Crystal & Symmetry & Case & Theory & Remark & Result \\
\hline
Ag5CuSn2 & Pm & -0.5% uniaxial strain along [001] & DFT-PBEsol & - & average DOS within approximately ±0.2 eV of the Fermi level 0.262 states/eV per atom \\
BaTaO$_{3}$ & Pm$\bar{3}$m & - & SCAN & - & average DOS within approximately ±0.2 eV of the Fermi level 0.228 states/eV per atom \\
InNaO & P4/mmm & (001) in-plane biaxial strain of -1.2% & WC & - & average DOS within approximately ±0.2 eV of the Fermi level 0.218 states/eV per atom; Fermi velocity averaged over the Fermi surface 5.658 10⁵ m/s \\
NbH & I4/mmm & (001) in-plane biaxial strain of +0.75% & rSCAN & - & average DOS within approximately ±0.2 eV of the Fermi level 0.385 states/eV per atom; Fermi velocity averaged over the Fermi surface 5.912 10⁵ m/s \\
Re2S3Se & P3m1 & at 1.5 GPa & r2SCAN+D3(BJ) & - & average DOS within approximately ±0.2 eV of the Fermi level 0.875 states/eV per atom \\
IrPt$_{2}$PdSi$_{4}$ & Pm & - & DFT (r2SCAN) & - & average DOS within approximately ±0.2 eV of the Fermi level 0.225 states/eV per atom \\
NiS & P4$_{2}$/mmc & keeping the PtS lattice & DFT (LDA) & doubtful & average DOS within approximately ±0.2 eV of the Fermi level 0.549 states/eV per atom \\
HfWTi$_{2}$Si$_{4}$ & Pm & - & DFT-PBE & - & average DOS within approximately ±0.2 eV of the Fermi level 0.542 states/eV per atom \\